| Compound | Space group | Case | Method | Result | measured |
|---|---|---|---|---|---|
| Sc4S3O4 | Amm2 | - | SevenNet-0+D3(BJ) (machine-learned potential) | minimum optical phonon frequency ω_min at the Γ point (imaginary modes negative) 72.58 cm⁻¹ | - |
| mazorite (Ba3P2O8) | - | - | DFT-PBEsol | minimum optical phonon frequency ω_min at the Γ point (imaginary modes negative) 59.57 cm⁻¹; average electronic part of the relative permittivity 3.384; isotropically averaged refractive index n(λ → ∞) 1.839; extraordinary minus ordinary refractive index -0.004 | refractive index = 1.514 (at 589 nm, least principal value) |
| Ta3B4 | Immm | - | DFT-PBEsol | minimum optical phonon frequency ω_min at the Γ point (imaginary modes negative) 143.2 cm⁻¹ | - |
| SrMg2H6 | P-31m, #162 | -0.75% (11-20) biaxial strain | DFT-r2SCAN | minimum optical phonon frequency ω_min at the Γ point (imaginary modes negative) 102.0 cm⁻¹ | - |
| NaAgAl2S4 | I-4, #82 | +1% (001) biaxial strain | DFT-HSE06 | minimum optical phonon frequency ω_min at the Γ point (imaginary modes negative) 61.23 cm⁻¹ | - |
| ScPt2Zn3 | P6/mmm, #191 | - | PET-MAD-S 1.6 (machine-learned potential) | minimum optical phonon frequency ω_min at the Γ point (imaginary modes negative) -28.32 cm⁻¹ | - |
| Hg6S3SeTe2 | P3m1, #156 | - | DFT-PBEsol | minimum optical phonon frequency ω_min at the Γ point (imaginary modes negative) 14.77 cm⁻¹ | - |
| MgSc3O | Pm-3m, #221 | [110]–[001] shear strain: +1.5% | DFT-HSE06 | minimum optical phonon frequency ω_min at the Γ point (imaginary modes negative) 213.2 cm⁻¹ | - |
| SiGe7 | P-4m2, #115 | P = 4 GPa | GFN1-xTB (tight binding) | minimum optical phonon frequency ω_min at the Γ point (imaginary modes negative) 28.24 cm⁻¹ | - |
| Al3N2Sb | P3m1, #156 | - | DFT-r2SCAN | minimum optical phonon frequency ω_min at the Γ point (imaginary modes negative) 47.49 cm⁻¹ | - |
| GaAl3N2Sb2 | Cmm2, #35 | - | DFT-HSE06 | minimum optical phonon frequency ω_min at the Γ point (imaginary modes negative) -92.59 cm⁻¹ | - |
| LiNbO3-type ZnTiO3 | R3c | -1.5% uniaxial strain along [0001] | r²SCAN+D3(BJ)-ATM | minimum optical phonon frequency ω_min at the Γ point (imaginary modes negative) 129.2 cm⁻¹; average electronic part of the relative permittivity 5.587; isotropically averaged refractive index n(λ → ∞) 2.364; extraordinary minus ordinary refractive index -0.150 | - |